a missing Si atom close to the Si3N4/Si(111) heterointerface (d = 4.6 Å into Si from interface 1, 4 bonded Si neighbours) was studied in HSE06 (remark: one site in one model; a nearby site is lower; a lower state of another sort isn't counted; this method missed its lab check), where its vertical charge transition level above the Si VBM (charge 0 → -1) equals 0.96 eV, its relaxation energy after the vertical transition from charge 0 to -1 equals 0.17 eV, its vertical charge transition level above the Si VBM (charge -1 → 0) equals 0.64 eV, its relaxation energy after the vertical transition from charge -1 to 0 equals 0.15 eV and its ΔQ (0/-1) equals 2.1 amu^½ Å.
Within HSE06, a missing Si atom close to the HfO2/Si(001) heterointerface (site coordinated to 4 Si in the Si layer, 1.7 Å below its upper (001) interface with HfO2 (interface 1)) (remark: one site in one model; one charge is only metastable; the defect moves or rebonds away from this site; includes a wider rearrangement of the stack; not converged with the cell's size; this method missed its lab check) is found to have a vertical charge transition level above the Si VBM (charge -1 → 0) of 1.39 eV, a relaxation energy after the vertical transition from charge -1 to 0 of 0.23 eV and a ΔQ (0/-1) of 2.6 amu^½ Å.
Within HSE06, W on Si's site near the interface of Si4O5N2 on Si(001) (1.4 Å into the amorphous Si4O5N2 from interface 2, at a site bonded to 1 N + 3 O) (remark: one site in one model; one charge is only metastable; includes a wider rearrangement of the stack; its rebonding leaves an atom further out short of a bond; this method missed its lab check) is found to have a vertical charge transition level above the Si VBM (charge -2 → -1) of 1.05 eV, a relaxation energy after the vertical transition from charge -2 to -1 of 0.50 eV and a ΔQ (-1/-2) of 1.8 amu^½ Å.
interstitial H near the Si(001)/HfSiO4 interface (interface 2, HfSiO4 against the lower (001) face of Si, 7.9 Å into the Si, bonded to 2 Si when charged +1, to 1 Si when charged -1) was studied in HSE06 (remark: one site in one model; a metastable level; this method missed its lab check; includes rebonding), where its vertical charge transition level above the Si VBM (charge -1 → 0) equals 0.30 eV, its relaxation energy after the vertical transition from charge -1 to 0 equals 0.43 eV and its ΔQ (0/-1) equals 5.2 amu^½ Å.